Computed values

Compound, Theory, Remark, E(step foot) − E(terrace) [eV]
lone Ru adatom at a step of Pd(100) whose edge runs along a close-packed row, RPBE, "the adatom is metastable, as it's lower once it enters or rearranges the surface; the slab's magnetism may be an artefact", -0.346
lone Nb adatom at a step of Ir(100) whose edge runs along a close-packed row, RPBE, -, -0.269
a single Al adatom at a close-packed step of Rh(100), r2SCAN+rVV10, the program warned about an electronic state; the slab's magnetism may be an artefact, -0.411
a single Zn adatom at an A step (with a square microfacet) of Os(0001), RPBE, -, -0.868